When the etch step (*O)3SiCl + HF(g) + H2O(g) → (*O)2SiClF + *OH + H2O(g) (HF breaking the Si-O back bond, with H2O as the proton's relay) on OH-terminated SiO2(101) (α-cristobalite, single silanols, 4.9 OH nm⁻²) (simulation cell of 1.63 nm²) is calculated with transition-state theory on RPBE//r2SCAN+rVV10 (remark: r2SCAN+rVV10 missed its lab check on barriers; a higher saddle may lie on the way; a lower path may exist), the log10 of the rate constant of crossing the barrier in s⁻¹ (from the adsorbed state, 25 °C) is -21.9, the log10 of the rate constant of crossing the barrier in s⁻¹ (from the adsorbed state, 250 °C) is -7.5 and the log10 of the rate constant of crossing the barrier in s⁻¹ (from the adsorbed state, 600 °C) is 0.2.
When one impact of a neutral 25 eV Ar atom on fluorinated monoclinic HfO2(-111), with 18.3 F per nm² (incident along the normal, on a line that passes 1.14 Å from F 1.0 Å above the top and 1.30 Å from Hf 0.5 Å below the top, slab at 0 K, depths below the host's highest atom, negative above it) is calculated with r2SCAN molecular dynamics (remark: one trajectory, not a mean), the kinetic energy of the slab (at 37.3 fs) is 6.66 eV, the kinetic energy of the slab (at 56.1 fs) is 10.16 eV, the kinetic energy of the slab (at 98.1 fs) is 7.93 eV, the kinetic energy of the slab (at 116.1 fs) is 9.39 eV, the kinetic energy of the slab (at 134.1 fs) is 9.24 eV and the kinetic energy of the slab (at 170.1 fs) is 9.86 eV.
We ran r2SCAN+rVV10 on an F atom (in HF, which has no bond to the surface; bonded to H) of reacted XeF2 (split into Xe (with no bond to the surface), F (on Ru) and HF (with H from the slab, with no bond to the surface)) on (0001) surface of ruthenium with every fcc hollow occupied by one hydrogen atom (coverage = 0.99/nm2) (remark: other products may be lower) and found that its bond length F-H is 0.93 Å and its height above the adsorbate-free surface's top heavy atom is 3.5 Å.
We ran r2SCAN ΔSCF on r2SCAN+rVV10 geometries on a surface O atom (bonded to H, In and Zn; donating an H bond to O; 0.5 Å below the surface's top heavy atom) of a-InGaZnO4 (6.9 OH/nm²) (remark: its lab check passed, but had no case like this; one small patch, and a learned potential made the glass; the surface is metastable, as it has a lower form) and found that its core-level O 1s binding energy (from the vacuum level, calibrated to one measured line) is 535.83 eV, its core-level O 1s binding-energy shift (relative to the substrate's own line) is 1.29 eV, its initial-state part of the O 1s shift (relative to the substrate's own line) is 0.19 eV and its final-state (screening) part of the O 1s shift (relative to the substrate's own line) is 1.10 eV.
When BH(ads) on Cu(111) (in-plane cell area 0.9 nm²) is calculated with optB88-vdW//rev-vdW-DF2 (remark: at best metastable in rev-vdW-DF2), the mean formation energy per adsorbate (17.7 per nm², against BH3(g) and H2(g)) is -0.87 eV and the mean formation energy per adsorbate (22.2 per nm², against BH3(g) and H2(g)) is -0.69 eV.
We ran transition-state theory on HSE06-D3(BJ)//r2SCAN+rVV10 on the reaction SnCl4(g) + H* → SnCl3* + HCl(g) (exchange with a surface group; the two bonds swap partners) at a surface Si atom on H-covered Si(001)-2×1 (2.36 nm² cell) (remark: not checked against measurements; a higher saddle may lie on the way; other bonds change too) and found that its log10 of the rate of crossing the barrier in s⁻¹ (from the gas at 1 Torr, per free site, 400 °C) is -2.0, its log10 of the rate of crossing the barrier in s⁻¹ (from the gas at 1 Torr, per free site, 600 °C) is -1.0, its log10 of the rate of crossing the barrier in s⁻¹ (from the gas at 1 Torr, per free site, 800 °C) is -0.3, its log10 of the rate of crossing the barrier in s⁻¹ (from the gas at 1 Torr, per free site, 1000 °C) is 0.2, its log10 of the rate constant of crossing the barrier in s⁻¹ (from the adsorbed state, 400 °C) is 5.4 and its log10 of the rate constant of crossing the barrier in s⁻¹ (from the adsorbed state, 600 °C) is 7.1.
We ran optB88-vdW//rev-vdW-DF2 on the reaction C2H6* → 2 CH3* on Mo(111) (remark: the same calculation in rev-vdW-DF2 missed its lab check) and found that its activation barrier from the adsorbed reactant is 1.88 eV and its energy of the transition state relative to the gas-phase reactant is 1.54 eV.
When the reaction N-H* + Hf(NMe2)4 → N-Hf(NMe2)3* + HNMe2 (Hf(NMe2)4 = tetrakis(dimethylamido)hafnium) at a full inhibitor layer of HCOOH (bound by HCOOH + NH2* → CHO2* + NH3; 4.3 per nm²) on a-Si3N4 with 4.3 NH2/nm² and 4.3 NH/nm² (1.16 nm² supercell, gas pressure 10 Pa) is calculated with transition-state theory on rev-vdW-DF2//r2SCAN+rVV10 (remark: not checked against measurements; an unconfirmed saddle; its edge-sharing tetrahedra may be unusually reactive; one patch of a glass that a learned potential made; the slab has a lower form; with estimated vibrations), the Arrhenius activation energy of the reaction from the adsorbed state (250 °C) is 0.69 eV, the log10 of the rate constant of the reaction from the adsorbed state in s⁻¹ (250 °C) is 6.4, the log10 of the reverse rate constant in s⁻¹ (250 °C) is 8.0 and the log10 of the reaction probability per collision (250 °C) is -7.0.